Simulation summary

compound	symmetry	theory	remark	net magnetic moment [μB/atom]
α-GeTe	R3m	rev-vdW-DF2	-	0.0
TaIrGe	F-43m	GGA-PBEsol	-	0.0
UTaO5	Pma2	r2SCAN+rVV10	-	0.0
InVMoO7	P63	r²SCAN	-	0.0
TiV2H6	I4/mmm	r²SCAN	-	0.0
Mn3FeSnAs	Pmm2	r²SCAN	-	1.0
Cs2Sr2U2O9	P-3m1	r²SCAN	-	0.0
LiBeAs	F-43m	HSE	-	0.0
Au2Ga2Sb	P63/mmc	r²SCAN	-	0.0
CaTiN2	P2/c	r²SCAN	-	0.0
Cr2NiP	I-4	r²SCAN	-	0.0
Na2MoO3	C2/m	r²SCAN	-	0.0
Sr2Ca5Ir3N8	P4mm	r²SCAN	-	0.1
La2ZnAs4	P-4m2	r²SCAN	-	0.0
CaCo2Zn3	P6/mmm	r²SCAN	-	0.0
NaRhSe2	P-3m1	GGA-PBEsol	-	0.0
TiCuB	Cmcm	GGA-PBE	-	0.0
NaSbSe2	P4122	r2SCAN+rVV10	-	0.0
Rb3MoBr6	P6322	r2SCAN+rVV10	-	0.0
PrSi2	I41/amd	r²SCAN	4f moments left out	0.0
La3SnSe3	C2	r²SCAN	-	0.0
MgMn2TeCl4	P-3m1	r2SCAN+U+rVV10	-	0.0
RbFe2SbTe2	Cmcm	GGA-PBE	-	0.0
CoFe2Se4	Pban	r²SCAN	-	0.0